DFT results

| crystal | symmetry | system | theory | remark | P–vacancy binding energy (relative to interstitial P, positive for attraction, with r2SCAN ZPE correction) [eV] |
|---|---|---|---|---|---|
| Rh | Fm-3m | P trapped at a vacancy, P next to 12 Rh | PBEsol on rescaled r2SCAN geometries | not checked against measurements; it has a very soft mode at the vacancy, so its vibrations are rough | 3.60 |